At the PET-OMat-S (machine-learned potential) level, Mn3Al5 (P4/mmm) shows an elastic constant C11 of 104.0 GPa, an elastic constant C12 of 156.4 GPa, an elastic constant C13 of 102.0 GPa, an elastic constant C33 of 135.5 GPa and an elastic constant C44 of 117.7 GPa.

According to DFT-r2SCAN, manganese(III) fluoride (Pm-3m) (FM) has a density of states within about 0.4 eV of the Fermi energy of 0.134 states/eV per atom, a degree of spin polarisation around EF of 100 % and a maximum site-projected spin moment of 3.446 μB. When MnF3 (monoclinic, C2/c) is measured, the ordered moment is 4 μB (for Mn, neutron diffraction).

According to DFT-PBEsol, MgHf2Ni4Al (P-3m1) has a density of states within about 0.4 eV of the Fermi energy of 0.621 states/eV per atom.

According to DFT-HSE06, Mg3STe2 (P3m1) has a mean atomic volume of 29.7 A^3/atom.

According to SCAN+rVV10, MnFe3Co2Pt4 (Pmm2) (remark: doubtful: it includes the strain energy of another functional's geometry) has a ΔHf of -0.29 eV per atom.

At the DFT-r2SCAN level, In4GaAs3Bi2 (Imm2) shows a mass density of 7.670 g/cc, a mean distance to the closest neighbouring atom of 2.782 Å, a lattice parameter along the a axis of 3.967 Å, a unit-cell edge length b of 5.858 Å, a cell parameter along the c axis of 21.83 Å and a ⟨d⟩ from the Bi site to its 6 NNs of 3.160 Å.

At the PBEsol+DMFT level, NbW2Se4Te2 (P3m1) shows a maximum long-time d-shell magnetic moment in the paramagnetic phase of 0.279 μB, an instantaneous d-shell moment (maximum over sites) of 1.754 μB and a mass enhancement factor of 1.119.

According to optB88-vdW, Co3Pd2Ge3 (P3m1) (remark: doubtful: it includes the strain energy of another functional's geometry) has a ΔHf of 0.10 eV per atom.

According to DFT (LDA), NiAl2 (C2/m) (+0.75% (100) biaxial strain) has a mean atomic volume of 13.1 A^3/atom.

According to DFT-HSE06, AmCl3 (P63/m) has a total magnetic moment per atom of 1.50 μB/atom.

At the DFT-PBEsol level, dibarium trisilicate (C2/m) shows a calculated direct band gap of 3.576 eV.

According to DFT-PBEsol, CsCuZnSe2 (Cmme) has a mean atomic volume of 26.4 A^3/atom.

At the BLYP level, Pt2Al3 (P-3m1) (+2% [11-20] uniaxial strain, lateral dimensions fixed) shows a density of states within about 0.2 eV of the Fermi energy of 0.179 states/eV per atom.

At the MACE-MPA-0 (machine-learned potential) level, Co6Sn5Al (Cmmm) shows a bulk modulus B0 of 127 GPa.

At the DFT-PBEsol level, Ni3Ag6Sn2Bi (P3m1) shows a ΔHf of 0.06 eV per atom.

At the r2SCAN+SOC level, ScNiNS (P4/mmm) shows a density of states within about 0.2 eV of the Fermi energy of 0.368 states/eV per atom.